When Ti₂CSi [No. 194] (+1.5% biaxial strain in the (0001) plane, other dimensions held) is calculated with r2SCAN, the computed electronic band gap is 0.00 eV.

We ran r2SCAN on RuTiCN [No. 38] and found that its density ρ is 7.354 g/cm3, its nearest-neighbor distance averaged over all atoms is 2.074 Å, its length of lattice vector a is 2.865 Å, its b-axis length is 5.521 Å, its cell parameter along the c axis is 9.989 Å and its avg. NN distance at the Ti site (6 neighbors) is 2.175 Å.

When Mg2Sn4Te2SSe3 [Cm] is calculated with PBEsol, the mean atomic volume is 25.8 Å³/atom.

We ran CHGNet 0.3.0 (machine-learned potential) on NiCuSb₂ [No. 164] (+2% biaxial strain in the (11-20) plane, other dimensions held) and found that its min. optical phonon freq. at Γ (imag. as negative) is 50.06 1/cm.

We ran AM05 on Hf2SiGe [Pmn21] and found that its average DOS within approximately ±0.4 eV of the Fermi level is 0.263 states/eV per atom and its HfSi–HfGe mixing energy (Pnma endmembers as reference) is 12.84 meV atom⁻¹.

When SrGeNb₂O₈ [No. 12] is calculated with r2SCAN (remark: without LO-TO splitting), the maximum zone-center phonon frequency (no LO-TO splitting) is 918 1/cm.

We ran rVV10 on SbAsSSe₂ [No. 12] (remark: doubtful: the cell and its end members may not have kept one structure) and found that its Sb₂SSe₂–As₂SSe₂ mixing energy (R3̄m endmembers as reference) is 12.60 meV atom⁻¹.

We ran PBEsol on CaMgSe₂ [No. 166] and found that its effective mass of electrons is 0.41 m₀.

We ran LDA on InAl₆P₇ [No. 44] (remark: doubtful) and found that its effective mass of electrons is 0.33 m₀.

When BaMg3C4N8 [R-3m] is calculated with WC (remark: doubtful: it includes the strain energy of another functional's geometry), the MgCN₂–BaCN₂ mixing energy (R3̄m endmembers as reference) is 103.0 meV atom⁻¹.

When Pb2BO3Br [P321] is calculated with SevenNet-0 (machine-learned potential), the mean atomic volume is 21.6 Å³/atom.

We ran HSE06 on SrLu2S2H4 [I4/mmm] (+1% uniaxial strain along [100]) and found that its min. optical phonon freq. at Γ (imag. as negative) is 69.07 1/cm.

We ran LDA on YZn2Al2 [I4/mmm] and found that its min. optical phonon freq. at Γ (imag. as negative) is 102.8 1/cm.

When ZrTiPSe2 [P2/m] is calculated with r²SCAN+D3(BJ), the average distance from Ti to its 6 nearest neighbors is 2.558 Å and the average distance from Zr to its 6 nearest neighbors is 2.626 Å.

When AgHg2InS4 [I-42m] (+3% uniaxial strain along [001]) is calculated with r²SCAN+SOC, the energy relative to the unstrained structure is 1.706 meV atom⁻¹ and the uniaxial tensile stress (negative in compression) is 0.759 GPa.

We ran r²SCAN+SOC on Gd₂Si₂O₇ [No. 12] (+1.5% biaxial strain in the (100) plane, other dimensions held) and found that its net magnetic moment μ is 1.27 μB per atom.

We ran r²SCAN+rVV10 on TiPb2O6 [P-31m] and found that its mh* (harmonic average over directions) is 0.835 m₀.

We ran r²SCAN+rVV10+SOC on NaLiZnPbSe₄ [No. 7] and found that its effective mass of electrons is 0.27 m₀.

When K₃MgCdBiO₆ [No. 5] is calculated with MS1 (remark: doubtful: it includes the strain energy of another functional's geometry), the E_f is -1.54 eV per atom.

When Ba₂ZrNbO₆ [No. 225] is calculated with r2SCAN, the bulk resistivity at room temperature is 16.8 micro-ohm cm.

When Hf3Zr2S6Se4 [P3m1] is calculated with r²SCAN+D3(BJ), the length of lattice vector a is 3.695 Å, the cell parameter along the c axis is 29.98 Å, the density ρ is 5.743 g/cm3, the nearest-neighbor distance averaged over all atoms is 2.592 Å, the shortest Zr–neighbor distance in the first coordination shell is 2.554 Å and the maximum first-shell Zr–neighbour separation r_max is 2.684 Å.

We ran PBEsol on InAl₃P₄ [No. 38] (remark: without LO-TO splitting) and found that its maximum zone-center phonon frequency (no LO-TO splitting) is 431 1/cm.

We ran rev-vdW-DF2 on Au₂InSnSb₂ [No. 160] and found that its E_f is -0.01 eV per atom.

When La4O [Pm-3m] is calculated with MACE-MPA-0 (machine-learned potential), the G_Hill is 30.27 GPa, the Young's modulus (Voigt–Reuss–Hill average) is 74.78 GPa, the c11 is 76.92 GPa, the c12 is 32.15 GPa, the c44 is 37.05 GPa and the Poisson's ratio (Voigt–Reuss–Hill average) is 0.235.

We ran HISS on Pd₃Au [No. 139] (remark: doubtful: it relaxed to a cell whose proportions differ from the given one's by over 8%) and found that its min. optical phonon freq. at Γ (imag. as negative) is 117.3 1/cm.

When Mg₂LaCdP₃ [No. 194] (on the lattice of Mg2LaZnP3) is calculated with HSE06, the min. optical phonon freq. at Γ (imag. as negative) is -36.20 1/cm.

When Br₃F [No. 36] is calculated with SevenNet-0+D3(BJ) (machine-learned potential) (remark: without LO-TO splitting), the maximum zone-center phonon frequency (no LO-TO splitting) is 509 1/cm.

We ran HSE06+D3(BJ) on 1T-TiS₂ [No. 164] (+3.38% shear strain between [11-20] and [1-100]) and found that its min. optical phonon freq. at Γ (imag. as negative) is 140.6 1/cm.

We ran r2SCAN on TiNb₂ [No. 139] and found that its average DOS within approximately ±0.2 eV of the Fermi level is 1.727 states/eV per atom, its average Fermi velocity is 3.308 10⁵ m/s, its intraband plasma frequency ωp (isotropic average) is 6.140 eV, its unscreened plasma energy in the basal plane is 6.663 eV, its c-axis unscreened plasma energy is 4.930 eV and its (ρλ)_avg over directions is 5.212 10⁻¹⁶ Ω m².

We ran LDA on Ca2CdTe3 [P-3m1] (remark: without LO-TO splitting) and found that its maximum zone-center phonon frequency (no LO-TO splitting) is 227 1/cm.

We ran r2SCAN on Ag₂Zn₂AlInSe₆ [No. 1] and found that its E_f is -0.69 eV per atom.

We ran PBEsol on GeHf₃O₈ [No. 10] and found that its G_Hill is 108.8 GPa, its Young's modulus (Voigt–Reuss–Hill average) is 281.6 GPa, its Poisson's ratio (Voigt–Reuss–Hill average) is 0.294, its polycrystalline longitudinal sound velocity is 6.525 km/s and its S-wave velocity of the polycrystalline material is 3.524 km/s.